First-principles data

La₂O₂Bi₂SeS₃, sheet
functional: r²SCAN
remark: doubtful: it includes the strain energy of another functional's geometry
mixing energy relative to isostructural LaOBiS₂ and LaOBiSe₂ sheets: 14.32 meV per atom